Calculated properties

Calculations on NiSn (#221) (in the NiAl lattice) with PBEsol yield a net moment of 0.00 μB/atom.

Calculations on MnZnS₂ (#8) with r²SCAN+rVV10 yield a net moment of 0.00 μB/atom.